At the r²SCAN+rVV10 level, a rearranged form of bare C54-TiSi2(001), after adsorbing 11.5 Br per nm² (1.57 nm² cell) (remark: a rebuilt layer, which a real surface needn't reach; from a provisional projection) shows a mean Br-Ti ICOHP (added Br bonded to 2 Ti) of -2.52 eV and a mean Br-Ti bond order ICOBI (added Br bonded to 2 Ti) of 0.49.